Computed values

DFT (r2SCAN) gives tetragonal Pt6ScV (P4/mmm, No. 123) a shear modulus of 106 GPa, a Young's modulus of 277 GPa, a Poisson ratio of 0.30, a density of 17.2 g/cm³, a hydrostatic bulk modulus of 236 GPa and a universal anisotropy index of 0.28.
DFT (r2SCAN) predicts that tetragonal SeZr3 (P4_2/n, No. 86) has a mean Bader charge (Zr) of 0.56 e and a mean Bader charge (Se) of -1.69 e.
r²SCAN+U predicts that tetragonal F4K2Mn (I4/mmm, No. 139) has an elastic constant (C11) of 92.3 GPa, an elastic constant (C12) of 21.8 GPa, an elastic constant (C13) of 30.0 GPa, an elastic constant (C33) of 89.4 GPa, an elastic constant (C44) of 16.7 GPa and an elastic constant (C66) of 17.0 GPa.
DFT (r2SCAN) gives orthorhombic Ba4Ga3Rh (Pmm2, No. 25) a states at the Fermi level of 0.76 per eV per atom.